Computed values

HfSe2 (hafnium selenide) in P6_3/mmc, no. 194 | SCAN (remark: doubtful: it includes the strain energy of another functional's geometry) | energy relative to the octahedral (1T) structure: 191.7 meV/atom